Simulation summary

[LDA] In4Se3S (Pm-3m) (remark: doubtful: it includes the strain energy of another functional's geometry): ΔE_mix vs. Fm-3m InSe and Fm-3m InS = 7.248 meV per atom